Ti4AgIn5 (space group P4/mmm) / r2SCAN / C11: 172 GPa / C12: 47.0 GPa / C13: 64.9 GPa / C33: 121 GPa / C44: 63.9 GPa / C66: 40.6 GPa
beta-silver cadmium iodide (space group #121) / r2SCAN+rVV10 / C11: 21.8 GPa / C12: 15.0 GPa / C13: 16.9 GPa / C33: 22.3 GPa / C44: 8.3 GPa / C66: 7.0 GPa
Mg2 O8 Ti3 (space group #12) / r2SCAN / C46: -25.9 GPa
Ag3 Y4 Zn1 (space group #123) / r2SCAN / C11: 106 GPa / C12: 53.5 GPa / C13: 52.5 GPa / C33: 106 GPa / C44: 37.0 GPa / C66: 38.1 GPa
Mg3BN3 (space group P63/mmc) / r2SCAN / C11: 166 GPa / C12: 87.9 GPa / C13: 57.9 GPa / C33: 239 GPa / C44: 30.2 GPa
Al1 B2 Co1 Cr1 (space group #38) / r2SCAN / C44: 138 GPa / C55: 124 GPa / C66: 189 GPa
Nb12 Pt3 Rh1 (space group #47) / r2SCAN / C11: 391 GPa / C12: 127 GPa / C13: 127 GPa / C22: 392 GPa / C23: 128 GPa / C33: 391 GPa
magnesium aluminate (MgAl2O4) (space group #156) / r2SCAN / C11: 378 GPa / C12: 126 GPa / C13: 96.8 GPa / C33: 400 GPa / C44: 94.0 GPa / C14: -42.2 GPa
Ba8 In6 O17 (space group #12) / r2SCAN / C46: -12.1 GPa
S4 Sn1 Sr3 (space group #139) / r2SCAN+rVV10 / C11: 131 GPa / C12: 18.3 GPa / C13: 18.4 GPa / C33: 130 GPa / C44: 22.2 GPa / C66: 22.5 GPa
Ti3Al (space group I4/mmm) / r2SCAN / C11: 158 GPa / C12: 93.2 GPa / C13: 82.6 GPa / C33: 163 GPa / C44: 95.5 GPa / C66: 103 GPa
K2Pt(H2O2)(CN)4 (space group #15) / r2SCAN / C11: 39.7 GPa / C12: 19.8 GPa / C13: 10.3 GPa / C22: 43.8 GPa / C23: 14.4 GPa / C33: 18.7 GPa